{"compound": "In7AlAs8", "space_group": "F-43m, #216", "method": "DFT (r2SCAN)", "density [g/cm³]": 5.35, "energy above competing phases [meV/atom]": 10, "cohesive energy [eV/atom]": 3.12}
{"compound": "beta-iron(II) molybdate", "method": "r2SCAN+U with the gap of HSE06, with independent particles", "film's extinction coefficient k at 365 nm": 0.19, "film's refractive index n at 365 nm": 2.27}
{"compound": "Ba12Pd5Cu", "space_group": "C2/m, #12", "method": "r2SCAN+rVV10", "bulk modulus [GPa]": 13}
{"compound": "Sc3Ir3Ge2B", "space_group": "P-62m, #189", "method": "DFT (r2SCAN)", "logarithmic mean energy of the phonons that couple in r2SCAN [meV]": 14.4, "London penetration depth without defects in r2SCAN [nm]": 49, "coherence length without defects in r2SCAN [nm]": 471, "spread of the superconducting gap over the Fermi surface in r2SCAN [%]": 51, "product of λ and the phonons' mean square energy in r2SCAN [meV²]": 250}
{"compound": "La2RhBr2", "space_group": "P-3m1, #164", "system": "temperature: 300", "method": "Boltzmann equation in r2SCAN+D4", "remark": "without scattering by electrons; metallic, and in good metals electrons carry most of the heat; the lattice part leaves out scattering by electrons, so may be too high", "mean lattice thermal conductivity at 300 K by the Boltzmann equation in r2SCAN [W/(m K)]": 1.34, "lattice thermal conductivity in r2SCAN with dispersion forces at 300 K in the worst direction [W/(m K)]": 0.413, "ratio of the best direction's lattice thermal conductivity to the worst's at 300 K by the Boltzmann equation in r2SCAN": 4.35}
{"compound": "magnesium germanium arsenide (MgGeAs2)", "space_group": "I-42d, #122", "system": "compare: mixture", "method": "RPBE against the same mixture relaxed again", "energy in RPBE above the mixture of its competing phases [meV per atom]": 32}
{"compound": "orthorhombic perovskite LaTmO3", "method": "Boltzmann equation in r2SCAN", "share of the lattice thermal conductivity that is tunnelling between modes at 300 K by the Boltzmann equation in r2SCAN [%]": 16.98, "ratio of the best direction's lattice thermal conductivity to the worst's at 300 K by the Boltzmann equation in r2SCAN": 1.01, "lattice thermal conductivity in its worst direction at 300 K by the Boltzmann equation in r2SCAN [W/(m K)]": 2.76, "mean width of the phonons, as a share of their frequency, at 300 K by the Boltzmann equation in r2SCAN [%]": 4.29, "mean lattice thermal conductivity in r2SCAN at 300 K [W/(m K)]": 2.77}
{"compound": "A15 V3Co", "method": "DFT (r2SCAN)", "formation energy [eV per atom]": -0.16}
{"compound": "Ag2GaAlTe4", "space_group": "I-4, #82", "method": "DFT (r2SCAN)", "lattice thermal conductivity in its best direction at 300 K by the Boltzmann equation in r2SCAN [W/(m K)]": 1.67}
{"compound": "CaAuAs", "space_group": "P6_3/mmc, #194", "method": "DFT (r2SCAN)", "net magnetic moment [μB per atom]": 0.00}
{"compound": "Ag2HgGeS4", "space_group": "Pc, #7", "method": "hybrid DFT (HSE06)", "calculated least direct gap [eV]": 1.56}
{"compound": "Sr3Y2Ge3O12", "space_group": "Ia-3d", "method": "r2SCAN with independent particles and HSE06's gap", "Abbe number": 51.4, "spread of the onset of absorption between polarisations [eV]": 0.00, "electronic permittivity by independent particles": 3.18, "limiting solar efficiency of a film 500 nm thick [%]": 0.0, "absorption coefficient at 589 nm [per μm]": 0.00}